Calculated properties

a mean-field microkinetic model on RPBE//rev-vdW-DF2 (worse than guessing on published processes) gives AB-type thermal ALD of Rh on Rh(100) (A = [RhCl(CO)₂]2, B = H₂O) (doses: 10 Pa for 2 s then 100 Pa for 10 s, with 5 s purges) (remark: this model missed its lab check; the model has no sink for the precursor's carbon, so any that stays limits growth; saturation is unsure, as dense layers rebuild the surface; no growth of Rh; that may be false, as this functional puts deposition too far uphill) a net GPC (Rh, 100 °C) of 0.00 atoms/nm².